Simulation summary

orthorhombic TeSiO₄ (space group Cmmm) / r²SCAN+rVV10 / mean electron effective mass 0.95 m_e
tetragonal ordered Ge₀.₅Si₂.₅N₄ (space group I4̄) / DFT-r2SCAN / calculated band gap 4.38 eV
orthorhombic CaNa₂Se₂ (space group Ibam) / DFT (LDA) / mean electron effective mass 0.26 m_e
orthorhombic Ag₃Mn (space group Cmmm) / PET-OMat-S (machine-learned potential) (remark: not the ground state) / formation energy 0.17 eV/atom
orthorhombic GaNi₂As (space group Pmc2₁), ε_biax = +2% in the (001) plane / RPBE / density of states within about 0.2 eV of the Fermi level 0.381 states/eV per atom
trigonal NiFe₂ (space group P3̄m1), ε_biax = -3.6% in the (0001) plane / DFT-PBE / lattice constant a 3.883 Å / lattice constant c 2.511 Å / density 8.628 g/cm³ / mean distance to the nearest neighbour 2.381 Å / shortest distance from Ni to its first shell of neighbours 2.407 Å / longest distance from Ni to its first shell of neighbours 2.511 Å
Al4SeS3 (space group P-3m1), P-3m1 order with 17% unlike pairs / RPBE+D3 / formation energy -0.87 eV/atom
Pd6GeSi2 (space group P-6), -0.75% uniaxial strain along [0001] / PET-MAD-S 1.6 (machine-learned potential) / volume 14.4 Å³/atom
sphalerite (ZnS) / Stillinger-Weber (force field) / bulk modulus 79 GPa; vs lab value: bulk modulus 77.1 GPa (sphalerite, 298 K, adiabatic)
cubic ZnSe / MS2 / calculated smallest direct gap 1.683 eV; vs lab value: band gap 2.7 eV (bulk)
cubic Pt₃Nb (space group Pm3̄m) / DFT-r2SCAN / elastic constant C44 83.03 GPa / Poisson's ratio (Hill average) 0.368 / longitudinal speed of sound in a polycrystal 4.554 km/s / transverse speed of sound in a polycrystal 2.079 km/s / elastic Debye temperature 278.7 K
CuAu-ordered In₀.₅Ga₀.₅P (space group P4̄m2) / DFT-PBEsol / volume 22.6 Å³/atom